Calculated properties

amorphous InGaZnO4 (cooled at 270 K/ps), O atom (of those within 4 Å) whose 1s level changes most at an O vacancy (charge +2) by r2SCAN with half a core hole (remark: such values missed their lab check; a learned potential made the glass; some sites aren't minima in HSE06; some sites include a lasting rearrangement of the glass) → site-averaged oxygen K-edge X-ray absorption onset for the 6 atoms bound to 1 indium and 2 gallium (taken at 0.25 Mb after 1 eV broadening and calibration to the experimental peak of ZnO) 532.31 eV, O K-edge onset for O bonded to 1 In + 1 Ga + 2 Zn (σ = 0.25 Mb, 1 eV broadening, calibrated to expt. ZnO peak, avg. of 5 sites) 531.97 eV, 34-site mean of the normalised first moment M_1/M_0 of the O K-edge XAS (528–548 eV integration window, 1 eV broadening, calibrated against the measured ZnO peak) 538.75 eV, normalized first moment of the O K-edge XAS over 528–548 eV (1 eV broadening, energy axis aligned to the experimental ZnO peak, lowest of 34 sites) 538.27 eV, highest of 34 site-resolved oxygen K-edge absorption centroids (taken from 528 to 548 eV, spectra broadened by 1 eV and calibrated to the experimental ZnO peak) 539.33 eV, 1σ of the O K-edge XANES centroid (N = 34 sites) 0.25 eV